orthorhombic neodymium gallate was studied in r²SCAN0 (remark: 4f levels left out), where its theoretical VBM–CBM gap equals 7.13 eV. As measured, it has a band gap of 3.8 eV (single crystal).